* orthorhombic palladium monosilicide(100), slab thickness = 5.6 Å: r2SCAN E_vac − EF 5.00 eV
* ordered Ge0.75Si0.25O2 (P2, #3), In_Ge defect (site 1 of 3), 1 in every 6 substituted: r2SCAN net spin magnetic moment per cell 1 μB, highest spin moment of any atom 0.238 μB